Computed values

Compound & Case & Functional & Remark & X-ray absorption onset E_onset at the O K edge (0.25 Mb criterion) [eV] & O K-edge XAS centroid (528–548 eV) [eV] & Energy position of peak 1 of 4 in the O K-edge X-ray absorption near-edge structure [eV] & O K-edge absorption peak energy (2nd of 4 peaks) [eV] & E_peak (O K-edge absorption, peak 3 of 4) [eV] & Position of the 4th of 4 absorption peaks at the O K edge [eV] \\
\hline
low-density a-InGaZnO4 model with ρ = 5.53 g·cm⁻³ & O atom (neighbours Ga at 2.00 Å (which has 5 O), In at 2.11 Å (4 O), Zn at 2.14 Å (4 O), In at 2.26 Å (5 O); 2.76 Å from the defect) at an O vacancy (charge +2; the missing O was bonded to 2 In, 1 Ga and 1 Zn; nearest metals Ga at 2.0 Å, Zn at 2.0 Å, In at 2.2 Å, In at 2.7 Å and In at 2.8 Å), broadening width 1 eV, energies corrected to reproduce the experimental peak in ZnO & LAK with a full core hole on r2SCAN geometries & such values missed their lab check; a learned potential made the glass & 531.33 & 538.22 & 532.3 & 534.4 & 538.2 & 542.5 \\